Calculated properties

PBEsol predicts that the (010) facet of Cd5S3SeTe in Imm2, orthorhombic (4.3-Å-thick slab) has an E_vac − E_CBM of 3.75 eV.